Q: What does GGA-PBEsol give for the (0001) surface of ReRu3 (P63/mmc) (4.3 Å film)?
A: The surface energy is 2.96 J/m².

Q: What does LDA give for the (001) C49 titanium disilicide surface (#63) (5.3 Å thick layer)?
A: The surface energy is 2.06 J/m².

Task: estimate the GGA-PBE result for the (001) magnesium oxide surface (8.4 Å thick layer).
Answer: surface energy 0.96 J/m²
Experimentally, it has a surface energy of 1.2 J/m² ((001) face, extrapolated to 0 K, cleavage or contact angle).

Q: What does GGA-PBEsol give for the (11-20) C2NbSi surface (#160) (9.6 Å thick layer)?
A: The surface energy is 1.92 J/m².

Q: What does PET-OMat-S (machine-learned potential) give for the (001) CoGa2 surface (#123) (22.8 Å thick layer)?
A: The surface energy is 0.98 J/m².

Q: What does PET-OMAD-S (machine-learned potential) give for the (001) surface of Ta3Ge5Si (C2) (20.3 Å film)?
A: The surface energy is 1.67 J/m².

Q: What does SevenNet-l3i5 (machine-learned potential) give for the (11-20) PbSe2Sn surface (#166) (17.3 Å thick layer)?
A: The surface energy is 0.24 J/m².

Task: estimate the r²SCAN result for the (100) D023-Ga3Zr surface (4.0 Å thick layer) (remark: doubtful: it includes the strain energy of another functional's geometry).
Answer: surface energy 1.33 J/m²